Formula  Space group  Case  Theory  Remark  B0 [GPa]
rhombohedral AuSr₂P  R3m, no. 160  at the lattice parameters of Ba₂AuP  r2SCAN  -  16
tetragonal CdNa₂GeO₄  I4̄, no. 82  -  PBEsol  -  67
hexagonal GaHf₄GeSi₂  P6̄m2, no. 187  -  PBEsol  -  117
orthorhombic Ni₄HfScSi₂  Amm2, no. 38  -  PBEsol  -  175
cubic Rh₇Au  Fm3̄m, no. 225  -  PET-MAD-S 1.6 (machine-learned potential)  -  230
orthorhombic Pd₂PtCo  Pmm2, no. 25  -  PBEsol  -  226
Co4Ga3Ge  R-3m  -  PBEsol  -  195
trigonal AlGa₄BN₆  P3m1, no. 156  -  PBEsol  doubtful: the cell is unstable against strain in DFT  205
tetragonal TaCaNO₂  P4mm, no. 99  -  HISS+SOC  -  114
cubic Zn₆W  Fm3̄m, no. 225  -  optB88-vdW  -  114
cubic WSi  P2₁3, no. 198  -  PBEsol  -  251
trigonal Sn₆N₆TeS₂  P3̄1m, no. 162  -  PET-MAD-S 1.6 (machine-learned potential)  -  127
tetragonal GaNiY₂  P4/mmm, no. 123  -  MACE-MPA-0 (machine-learned potential)  -  69
tetragonal Mo₄FeCr₇V₂Ta₂  I4̄2m, no. 121  -  SevenNet-l3i5 (machine-learned potential)  -  255
tetragonal CoW₄Ta₅  P4/mmm, no. 123  -  PET-OMat-S (machine-learned potential)  -  229
TiFe2Sn  P4/mmm  -  MACE-MPA-0 (machine-learned potential)  -  137